## Eu-doped antipolar orthorhombic Pbca ZrO2 with 6.25% Eu on the cation sites and 1.56% charge-compensating O vacancies on the O sites, zero pressure, one Zr30Eu2O63 SQS
r²SCAN results
remark: not checked against measurements
smallest of the three pseudocubic lattice parameters: 5.067 Å
intermediate pseudocubic lattice parameter: 5.132 Å
longest pseudocubic lattice constant: 5.288 Å

## tetragonal (P42/nmc) ZrO2 with V on 6.25% of the cation sites and N on 3.12% of the anion sites, stress-free, one quasi-random Zr30V2O62N2 cell
LDA results
remark: not checked against measurements
smallest of the three pseudocubic lattice parameters: 5.028 Å
intermediate pseudocubic lattice parameter: 5.028 Å
longest pseudocubic lattice constant: 5.128 Å

## ZrO2 in the antipolar orthorhombic phase, space group Pbca (No. 61), on a (011) polar-phase template at -3% epitaxial strain, each phase in its own minimum-energy orientation
r²SCAN results
remark: not checked against measurements
smallest of the three pseudocubic lattice parameters: 5.057 Å
intermediate pseudocubic lattice parameter: 5.084 Å
longest pseudocubic lattice constant: 5.127 Å

## Pca2₁ HfO2 with 12.5% Y on cation sites, compensated by vacancies on 3.12% of O sites, coherent with the (111) plane of the polar phase at -2% biaxial strain, in its own most stable orientation, one SQS supercell (Hf28Y4O62)
r2SCAN+rVV10 results
remark: not checked against measurements
smallest of the three pseudocubic lattice parameters: 5.045 Å
intermediate pseudocubic lattice parameter: 5.080 Å
longest pseudocubic lattice constant: 5.196 Å

## P21/c monoclinic HfO2 in which S occupies 1.56% of the anion sites, Hf32O63S supercell, zero stress
PBEsol results
remark: not checked against measurements
smallest of the three pseudocubic lattice parameters: 5.102 Å
intermediate pseudocubic lattice parameter: 5.211 Å
longest pseudocubic lattice constant: 5.243 Å

## tetragonal (P42/nmc) Hf0.5Zr0.5O2 with Tb on 18.8% of the cation sites and compensating vacancies on 4.69% of the O sites, stress-free, one quasi-random Hf13Zr13Tb6O61 cell
r2SCAN+rVV10 results
remark: not checked against measurements; the tetragonal cell is distorted, and is tetragonal only on average; nearer to cubic than to tetragonal
smallest of the three pseudocubic lattice parameters: 5.136 Å
intermediate pseudocubic lattice parameter: 5.145 Å
longest pseudocubic lattice constant: 5.147 Å

## Ti-substituted Pbca HfO2 (antipolar orthorhombic), Ti/(all cations) = 12.5%, coherent with the (001) plane of the polar phase at 0% biaxial strain, in its own most stable orientation, one SQS supercell (Hf28Ti4O64)
r2SCAN+rVV10 results
remark: not checked against measurements
smallest of the three pseudocubic lattice parameters: 4.978 Å
intermediate pseudocubic lattice parameter: 5.002 Å
longest pseudocubic lattice constant: 5.212 Å

## non-polar orthorhombic (Pbcn) HfO2 with Sc on 6.25% of the cation sites and W on 3.12% of the cation sites, stress-free, one quasi-random Hf29Sc2WO64 cell
r²SCAN results
remark: not checked against measurements
smallest of the three pseudocubic lattice parameters: 4.894 Å
intermediate pseudocubic lattice parameter: 5.217 Å
longest pseudocubic lattice constant: 5.737 Å